First-principles data

compound & symmetry & system & method & remark & result \\
\hline
CoCu₅Al(112̄0) slab & R3m & 5.1-Å-thick slab & r2SCAN+rVV10 & - & E_vac − EF 4.4 eV \\
VCrRh10 & Cm & - & GAM & doubtful: it includes the strain energy of another functional's geometry & ΔE_mix vs. P6̄2m CrRh₅ and P6̄2m VRh₅ -1.669 meV atom⁻¹ \\
LiRuO₃(001) slab & Pnma & 10.0-Å-thick slab & BEEF-vdW & doubtful: it includes the strain energy of another functional's geometry & γ_surf 0.9 J/m2 \\
FePt₄(100) slab & I4/m & 6.1-Å-thick slab & PBEsol & - & γ_surf 2.6 J/m2 \\
TiCuGeSi & P4/nmm & - & HSEsol & - & electronic density of states near the Fermi level (within about 0.4 eV) 0.373 states/eV per atom \\
Fe2PdNi & I4/mmm & (100) surface, 3.6 Å film & PBEsol+DMFT & - & computed electronic band gap 0.0 eV \\
ordered WGe₀.₅Si₁.₅(100) slab & P2₁/m & 9.1-Å-thick slab & r2SCAN+SOC & - & E_vac − EF 4.6 eV \\
Cd2HgS2Se & Cmc21 & (100) surface, 18.9 Å film & SevenNet-l3i5 (machine-learned potential) & - & γ_surf 0.3 J/m2 \\